YNi3B2 (P6/mmm), constrained to the YRh3B2 lattice
functional: SevenNet-0 (machine-learned potential)
shear modulus (Hill average): 49.04 GPa
Young's modulus (Hill average): 125.7 GPa
elastic constant C11: 170.0 GPa
elastic constant C12: 55.78 GPa
elastic constant C13: 73.44 GPa
elastic constant C33: 123.5 GPa

InBi (P-6m2), under uniaxial strain of +1% in the [0001] direction
functional: PBEsol
mean Fermi velocity: 9.699 10⁵ m/s
energy relative to the unstrained cell: 0.481 meV/atom
uniaxial stress, positive in tension: 0.663 GPa

Al2STe2 (Imm2)
functional: LDA
electron effective mass: 0.36 m_e

C2H8ClNOGe (P-1), external pressure of 1.5 GPa
functional: DD-RSH-CAM
calculated smallest direct gap: 7.824 eV

NbP2 (P6/mmm)
functional: PBEsol
volume: 14 Å³/atom

NbMoSe4 (P-3m1), -3% uniaxial strain along [11-20], other dimensions held
functional: rev-vdW-DF2
density of states within about 0.4 eV of the Fermi level: 0.428 states/eV per atom
energy relative to the unstrained cell: 10.32 meV/atom
uniaxial stress, positive in tension: -5.135 GPa

C15 NbCo2, under uniaxial strain of +1.5% in the [001] direction
functional: PET-OMat-S (machine-learned potential)
energy relative to the unstrained cell: 2.045 meV/atom
uniaxial stress, positive in tension: 3.432 GPa

Mo2Ru7Co3 (Pm), +4.5% shear deformation between [100] and [010]
functional: HSE06
density of states within about 0.4 eV of the Fermi level: 0.561 states/eV per atom
spin polarisation near the Fermi level: -4.03 %
largest spin moment on one atom: 2.067 μB

BaSrCdLaTe4 (P2/m)
functional: r2SCAN
elastic Debye temperature: 176.8 K

FeBiO4 (I41/a)
functional: MACE-MPA-0 (machine-learned potential)
remark: doubtful: this method may have relaxed the cell to another structure than the given one
elastic constant C11: 217.7 GPa
elastic constant C12: 139.9 GPa
elastic constant C13: 90.48 GPa
elastic constant C33: 185.4 GPa
elastic constant C44: 31.23 GPa

Xe (P63/mmc)
functional: GW (G0W0@r2SCAN)
calculated smallest direct gap: 9.794 eV
lab value: Xe (fcc, Fm-3m): band gap = 9.3 eV

Mn3Cu2Cd3 (Immm)
functional: PET-OMat-S (machine-learned potential)
bulk modulus: 78 GPa

rock salt TaC (Fm-3m), (001) plane strained biaxially by +1.6%, remaining dimensions unchanged
functional: MACE-MPA-0 (machine-learned potential)
energy relative to the unstrained cell: 15.85 meV/atom
mean in-plane stress, positive in tension: 13.57 GPa

Ta3Os (Pm-3n), under uniaxial strain of +1.5% in the [110] direction
functional: BLYP
density of states within about 0.2 eV of the Fermi level: 0.614 states/eV per atom

trigonal Se (P3121), +3% uniaxial strain along [11-20]
functional: r2SCAN+D3(BJ)
lowest optical phonon at the zone centre (negative if imaginary): 104.8 cm⁻¹

RhPt5 (Cmmm)
functional: r2SCAN
density: 19.85 g/cm³
mean distance to the nearest neighbour: 2.757 Å
lattice constant a: 3.914 Å
lattice constant b: 11.77 Å
lattice constant c: 3.916 Å
mean distance from the Pt site to its 12 nearest neighbours: 2.772 Å